DFT-LDA gives the (010) facet of AuCuSn2 in Imm2 (film 5.3 angstroms in thickness) a density of states within about 0.2 eV of the Fermi level of 0.596 states/eV per atom.

GGA-PBEsol predicts that B2 CoHf in Pm-3m (remark: not the ground state; doubtful) has a density of states within about 0.2 eV of the Fermi level of 0.880 states/eV per atom, a spin polarisation near the Fermi level of -2.31 % and a largest spin moment on one atom of 0.869 μB.

r²SCAN gives the (001) facet of cubic GaS8V4 (film 9.6 angstroms in thickness) a density of states within about 0.2 eV of the Fermi level of 0.140 states/eV per atom, a spin polarisation near the Fermi level of -80.55 % and a largest spin moment on one atom of 1.456 μB.

RPBE predicts that the (010) facet of AsCs2PZr in Immm (film 5.3 angstroms in thickness) has a density of states within about 0.2 eV of the Fermi level of 1.023 states/eV per atom.

GGA-PBE gives the (110) surface of NiPdSi in F-43m (5.9 Å film) a density of states within about 0.2 eV of the Fermi level of 0.332 states/eV per atom.

GGA-PBEsol gives the (110) facet of B2 CoGa in Pm-3m (film 4.1 angstroms in thickness) (remark: doubtful) a density of states within about 0.2 eV of the Fermi level of 1.655 states/eV per atom.

GGA-PBE gives the (001) surface of Fe2TeO6 in P42/mnm (13.4 Å film) (remark: not the ground state; doubtful) a density of states within about 0.2 eV of the Fermi level of 0.253 states/eV per atom and a spin polarisation near the Fermi level of -40.17 %.

GGA-PBEsol predicts that the (0001) facet of Cu3Sn in P63/mmc (film 8.6 angstroms in thickness) has a density of states within about 0.2 eV of the Fermi level of 0.283 states/eV per atom.

GGA-PBE gives the (11-20) facet of C4Ti3W in R-3m (film 6.1 angstroms in thickness) a density of states within about 0.2 eV of the Fermi level of 0.408 states/eV per atom.

GGA-PBEsol gives a (110)-cut slab of CoMnNiPt (approximately 8 Å thick, indexed in the ordered unit cell, with W on the outermost Mn sites) a density of states within about 0.2 eV of the Fermi level of 1.167 states/eV per atom, a spin polarisation near the Fermi level of -29.84 % and a largest spin moment on one atom of 2.607 μB.

PBE+SOC predicts that the (0001) facet of hcp silver (film 9.7 angstroms in thickness) has a density of states within about 0.2 eV of the Fermi level of 0.301 states/eV per atom.

GGA-PBE gives the (110) facet of ordered NiSi0.5Ge0.5 in Pmc21 (film 8.7 angstroms in thickness) a density of states within about 0.2 eV of the Fermi level of 0.373 states/eV per atom.